Cu2ZnAlTe4 (I-42m, #121), substitutional Cl impurity at the Te site (Cl_{Te}), 1/16 substitution by MACE-MPA-0 (machine-learned potential) => substitution energy E_sub -1.11 eV
Sc2HfCu (P4/mmm, #123), (1 1 0)-oriented surface, thickness t = 6.7 Å by DFT-LDA => electron work function 2.95 eV
ZnTa2O6 (P42/mnm), Ge substituting for Zn, 1 in 4 by TASK => calculated width of the largest electronic gap close to E_F 1.759 eV, calculated energy separation between the highest filled and lowest empty states 1.759 eV [measured: undoped ZnTa2O6 (Pbcn): band gap = 4.36 eV]
Sr5Pt2Sn (Fmmm, #69), substitutional Ag impurity at the Pt site (Ag_{Pt}), 1/8 substitution by HSE12s => density of electronic states g(E) within roughly 0.4 eV on either side of the Fermi level 0.528 states/eV per atom